First-principles data

| compound | space group | theory | formation energy [eV/atom] |
|---|---|---|---|
| As2BaCu2 | I4/mmm, No. 139 | DFT (PBEsol) | -0.54 |